Computed values

When AlInCu₂Pt₂Zr₂ (No. 115) is calculated with DFT (r2SCAN), the Zr 4d electron count per atom (filled states) is 3.2, the occupied Zr 4d band center relative to the Fermi level is -2.78 eV, the Pt 5d electron count per atom (filled states) is 8.9, the occupied Pt 5d band center relative to the Fermi level is -3.94 eV, the Cu 3d electron count per atom (filled states) is 9.7 and the occupied Cu 3d band center relative to the Fermi level is -3.14 eV.
When BaCoCm2O5 (Immm) is calculated with r²SCAN+U, the Ba 5p electron count per atom (filled states) is 5.9, the DOS-weighted average of E − E_VBM over occupied Ba 5p states is -12.41 eV, the Co 3d electron count per atom (filled states) is 7.2, the DOS-weighted average of E − E_VBM over occupied Co 3d states is -3.01 eV, the occupation number n_6d per Cm atom is 1.3 and the centroid of the occupied Cm 6d PDOS (VBM set to zero) is -3.33 eV.
When Zn₂Ir₄FeGe (No. 123) is calculated with DFT (r2SCAN), the Fe 3d electron count per atom (filled states) is 6.4, the occupied Fe 3d band center relative to the Fermi level is -4.06 eV, the Ir 5d electron count per atom (filled states) is 8.3, the occupied Ir 5d band center relative to the Fermi level is -3.23 eV, the Zn 3d electron count per atom (filled states) is 10 and the occupied Zn 3d band center relative to the Fermi level is -7.53 eV.
When HoNaSe₂ (No. 166) is calculated with r²SCAN+rVV10, the Ho 5d electron count per atom (filled states) is 1.8, the Se 4p electron count per atom (filled states) is 4.9 and the DOS-weighted average of E − E_VBM over occupied Se 4p states is -1.75 eV.